Calculated properties

| compound | symmetry | theory | remark | heat of formation [eV per atom] |
|---|---|---|---|---|
| Ti6Nb2MoNi3 | #65 | DFT (LDA) | doubtful: it includes the strain energy of another functional's geometry | -0.2 |
| Cu2CdI4 | P-42m | PET-OMat-S (machine-learned potential) | - | -0.5 |
| Ru5PtAl6 | C2/m | MACE-MPA-0 (machine-learned potential) | - | -0.8 |
| lithium orthoniobate | #139 | DFT-PBEsol | - | -2.4 |
| GaB4As5 | #8 | DFT-PBEsol | - | 0.0 |
| Sc6CuP2 | #189 | N12 | doubtful | -0.7 |
| Cs3SeO4H | #215 | mBEEF | - | -1.3 |
| HfSn2GeO8 | #10 | DFT-PBEsol | - | -2.2 |